Calculated properties

rev-vdW-DF2 gives Mo(acac)3 adsorbed on O-precovered Mo(110) (9.1 O/nm²) (1.75 nm² cell, acac: acetylacetonate) (remark: this method missed its lab check on clean surfaces) an adsorption energy (negative values indicate binding) of -4.54 eV and a coverage-induced change in adsorption energy from the clean surface (positive if weaker) of 2.29 eV.
r²SCAN+rVV10//rev-vdW-DF2 predicts that AlH(CH3)2* on Al-terminated Al3Ti(110) precovered by CH3CH(CH3)O* at 3.6 nm⁻² (slab area 1.4 × 10⁻¹⁴ cm² per cell) (remark: the same calculation in rev-vdW-DF2 missed its lab check on clean surfaces; the layer rearranges into a higher form than its reference, and a lower one may exist; an adsorbed state may be short-lived) has an adsorption energy (negative values indicate binding) of -0.81 eV.